Cu7Ge (space group Fm-3m, #225), Bi incorporated on the Ge sublattice (Bi_{Ge}), 1 in every 4 substituted | DFT-r2SCAN | lattice constant a 7.324 Å | mean distance from the doped site to its 12 nearest neighbours 2.698 Å | change in volume per atom 3.387 %
TaTi2C3 (space group P-3m1) | OFR2 (remark: doubtful: it includes the strain energy of another functional's geometry) | formation energy -1.0 eV/atom
GaAlBP3 (space group P3m1, #156), As incorporated on the P sublattice (As_{P}) (next to 1 B), 1 in every 27 substituted | HSEsol | computed widest gap near the Fermi level 1.562 eV | computed gap between filled and empty levels 1.562 eV
CsCl-type NpTe | PBEsol+SOC | magnetic moment 2.2 μB/atom
W3PN2 (space group R32) | r²SCAN-L | volume 12 Å³/atom
Pt2NiAl3 (space group R3m, #160) | DFT-PBEsol | bulk modulus 146 GPa
Pt2Si (space group P31m), Mg substituting for Si (site 1 of 2), 1 in 9 | DFT-HSE06 | substitution energy 1.2 eV
MgZn3S4 (space group I-42m, #121), Sb incorporated on the S sublattice (Sb_{S}), 1 in every 16 substituted | DFT-PBEsol (remark: doubtful) | net spin moment of the cell 0.331 μB | largest spin moment on one atom 0.082 μB